{"compound": "trigonal Ag2ZrP2 (silver zirconium phosphide)", "space_group": "P-3m1", "method": "GGA-PBEsol", "remark": "without LO-TO splitting", "highest optical phonon frequency at Γ [cm^-1]": 297}